First-principles data

Crystal	Space group	Method	Electronic DOS in a window of about ±0.4 eV centered on the Fermi energy [states/eV per atom]	Shear modulus (VRH average) [GPa]	Aggregate Young's modulus Y (VRH) [GPa]	C11 [GPa]	C12 [GPa]	C13 [GPa]
WPt9In2	P4/mmm	DFT-PBEsol	0.521	87.43	234.4	337.2	209.7	197.7